According to rev-vdW-DF2, Al(N(CH3)2)3 adsorbed on Al/Ni-terminated NiAl(110) precovered with 3.0 (Cp) per nm² (1.64 nm² cell) has a total net Bader charge summed over the adsorbate atoms of 0.03 e, a ΔWF on adsorption of 0.17 eV and a harmonic ν_max of the adsorbate of 3011 cm^-1. At the rev-vdW-DF2 level, N₂H₄* → 2 NH₂* on C₂H₅-precovered Ru(0001) (5.9 C₂H₅/nm²) (1.02 nm² cell) (remark: this method missed its lab check on clean surfaces' barriers) shows an activation barrier relative to the adsorbed reactant of 0.32 eV, a transition-state energy relative to the separately adsorbed products of 1.77 eV and a ΔE_a,app (covered − clean), with gas-phase reference states of 1.22 eV. According to r2SCAN on r2SCAN+rVV10 geometries, an F atom (bonded to Xe, and to Hf of the surface) of intact adsorbed XeF2 on non-crystalline HfO₂ carrying 6.7 fluorine atoms per nm² of surface (coverage 0.84 per nm²) (remark: one small patch, and a learned potential made the glass; the surface is metastable, as it has a lower form; at best metastable, as a reacted form is lower) has a Q_Bader of F (ground state) of -0.65 e. According to HSE06, the C(O)–La(Zr) complex in monoclinic zirconium(IV) oxide (in its lowest form at each charge) (remark: not checked against measurements) has a charge-state +3 relaxation volume, Fermi level pinned to the valence band edge of 13.5 Å3, a charge-state +3 relaxation volume, Fermi level pinned to the conduction band edge of 11.7 Å3, a change in formation energy per unit tensile biaxial strain in the (001) plane for charge state +3 with the Fermi level at the valence band maximum of -255 meV/% and a formation energy change per unit tensile strain under [100] uniaxial stress, q = +3, E_F at the valence band maximum of 11 meV/%. At the PBEsol level, the band of the umbrella of SiH3 bonded to Ge (one mode per cell) at the reacting site after the step SiH3CH3(g) → SiH3* + CH3* (at the two atoms of one dimer (bare Si and bare Ge)) on (2×1) Si(001) with H termination everywhere else (2.4 nm² cell) (remark: not checked against measurements; the product may have lower forms) shows an out-of-plane IR intensity per cell of 110 km/mol. According to r2SCAN, interstitial Pd in Ta2AlC in P63/mmc (remark: not checked against measurements) has a solution energy of Pd relative to bulk Pd of 0.31 eV. At the HSE06 level, the As(Ga)–Ga(As) complex in GaAs (gallium monoarsenide) (charge -1, spin 1/2, about C3v symmetry, nucleus: As with 1 Ga at 2.49 Å and 3 As at 2.52 to 2.53 Å, part of the defect, 2.52 Å from the atom with the most spin) (remark: this charge is never the stable one; the isotropic part lacks core polarization; in a test radical the isotropic part was over 25% off the all-electron value) shows a ⁷⁵As isotropic hfcc of 2060 MHz and a ⁷⁵As anisotropic hyperfine constant b (A∥ = a + 2b) of 51.0 MHz. According to harmonic transition-state theory on optB88-vdW//rev-vdW-DF2, the reaction Ni(iPr-amd)2* → Ni(iPr-amd)* + iPr-amd* on Ni/Si-terminated NiSi(111) precovered with 2.6 Si per nm² (1.54 nm² cell, iPr-amd: N,N'-diisopropylacetamidinate) (remark: the same calculation in rev-vdW-DF2 missed its lab check on clean surfaces' barriers; the surface itself rearranges; the layer rearranges into a higher form than its reference, and a lower one may exist; the path may rise further; only an estimate, as no saddle converged; may be too fast, as any rise to the separated fragments isn't counted) has a log10(k_f/s⁻¹) at 200 °C of -2.7, a log10(k_f/s⁻¹) at 300 °C of 0.1 and a log10(k_f/s⁻¹) at 400 °C of 2.1.